H2/RhAl(110) adsorption system (Al/Rh-terminated, 8.9 CH3/nm² preadsorbed), supercell area of 1.01 nm² by r2SCAN+rVV10//rev-vdW-DF2 (remark: a rough estimate, and no saddle) -> energy barrier for the molecule to penetrate the adlayer, relative to the gas phase 0.28 eV
Ir(MeCp)(chd) adsorbed on Ir(211) precovered with 7.7 NH per nm², 1.82 nm² cell, chd: 1,3-cyclohexadiene by optB88-vdW//rev-vdW-DF2 (remark: a rough estimate, and no saddle; the path's top lies elsewhere) -> energy barrier for the molecule to penetrate the adlayer, relative to the gas phase 0.86 eV
SiH3CH3* on CH3-precovered Ni-terminated δ-Ni2Si(100) (cell axes ordered b < a < c, 7.6 CH3 per nm²), supercell area of 1.05 nm² by RPBE//rev-vdW-DF2 (remark: a rough estimate, and no saddle) -> energy barrier for the molecule to penetrate the adlayer, relative to the gas phase 2.00 eV
Nb(CH3)3Cl2 on Si-terminated NbSi2(10-12) with 3.3 preadsorbed N(CH3)2 per nm², supercell area of 1.53 nm² by r2SCAN+rVV10//rev-vdW-DF2 (remark: the search may have missed a lower arrangement of the layer; a rough estimate, and no saddle; the path's top lies elsewhere) -> energy barrier for the molecule to penetrate the adlayer, relative to the gas phase 0.85 eV
MoF5 adsorbed at 6.5 CH3 nm⁻² precoverage on the Si-terminated tetragonal MoSi2(112) surface, supercell area of 1.24 nm² by optB88-vdW//rev-vdW-DF2 (remark: the layer has a lower arrangement that the search missed; may include a further rebuilding of the surface; a rough estimate, and no saddle) -> energy barrier for the molecule to penetrate the adlayer, relative to the gas phase -0.08 eV